{"formula": "Ba4SnP", "sg": "No. 15", "case": "Mössbauer signal from 119Sn nuclei", "xc": "r2SCAN", "isomer shift against CaSnO3 or SnO2 (Sn) [mm/s]": 1.95, "quadrupole splitting (Sn) [mm/s]": -0.45, "field gradient Vzz (Sn) [×10²¹ V/m²]": 4.96, "field gradient's asymmetry (Sn)": 0.77}
{"formula": "Mg8RhIn2", "sg": "Immm", "xc": "r2SCAN", "nearest neighbours (Mg–Rh) [Å]": 2.60, "nearest neighbours (Mg–In) [Å]": 2.97, "nearest neighbours (Mg–Mg) [Å]": 2.99}